Q: What does MACE-MPA-0+D3(BJ) (machine-learned potential) give for t-ZrO$_{2}$?
A: The E$_{f}$ is -3.56 eV/atom.
Experiment gives ZrO2 (monoclinic, P21/c) a formation enthalpy of -258.5 kcal/mol, or -3.737 eV/atom (298 K).

Task: estimate the DFT-PBEsol result for Cu$_{2}$TlS$_{2}$ (copper thallium sulfide) (I4/mmm).
Answer: E$_{f}$ -0.29 eV/atom

Task: estimate the DFT (LDA) result for GaInAlN$_{3}$ (gallium indium aluminum nitride) (Imm2) (remark: doubtful: it includes the strain energy of another functional's geometry).
Answer: E$_{f}$ -0.55 eV/atom

Q: What does DFT-PBE give for the Ag-In compound AgIn (P$\bar{6}$m2)?
A: The E$_{f}$ is 0.01 eV/atom.

Q: What does DFT-PBE give for the Y-Zr-Ni-Sn compound YZr$_{4}$Ni$_{5}$Sn$_{5}$ (R3m)?
A: The E$_{f}$ is -0.67 eV/atom.

Q: What does PBE+D3(BJ) give for GaTaS2Se2 (Pm, #6)?
A: The E$_{f}$ is -0.69 eV/atom.

Task: estimate the WC result for ordered Ta$_{0.25}$Nb$_{0.75}$O$_{2}$ (Pmmm) (remark: doubtful: it includes the strain energy of another functional's geometry).
Answer: E$_{f}$ -2.69 eV/atom

Task: estimate the DFT (r2SCAN) result for the Co-Au-Sn compound CoAuSn$_{8}$ (C222).
Answer: E$_{f}$ 0.05 eV/atom

Q: What does MACE-MPA-0 (machine-learned potential) give for the Mg-Hf-Tl compound Mg$_{3}$Hf$_{3}$Tl$_{2}$ (Amm2)?
A: The E$_{f}$ is 0.07 eV/atom.

Q: What does vdW-DF2 give for ordered Mg$_{0.5}$Zn$_{0.5}$Se (P3m1)?
A: The E$_{f}$ is -1.12 eV/atom.

Q: What does DFT-PBE give for SnTiO2 (P-6)?
A: The E$_{f}$ is -1.72 eV/atom.

Task: estimate the PET-OMAD-S (machine-learned potential) result for Pb$_{6}$SSe$_{2}$Te$_{3}$ (C2/m).
Answer: E$_{f}$ -0.45 eV/atom

Task: estimate the MACE-MPA-0 (machine-learned potential) result for SnSb$_{2}$Te$_{4}$ (I$\bar{4}$m2).
Answer: E$_{f}$ -0.11 eV/atom
When SnSb2Te4 (R-3m) is measured, the formation enthalpy is -143.6 kJ/mol (298 K, EMF measurements).

Q: What does SevenNet-l3i5 (machine-learned potential) give for Ni$_{3}$TlTe$_{3}$ (nickel thallium telluride) (P6$_{3}$/m)?
A: The E$_{f}$ is -0.25 eV/atom.

Q: What does DFT-PBE give for MgCu2O3 (Cmc21)?
A: The E$_{f}$ is -1.19 eV/atom.

Task: estimate the DFT-PBE result for ordered Si$_{0.25}$Ge$_{0.75}$O$_{2}$ (C2) (remark: doubtful: it includes the strain energy of another functional's geometry).
Answer: E$_{f}$ -1.83 eV/atom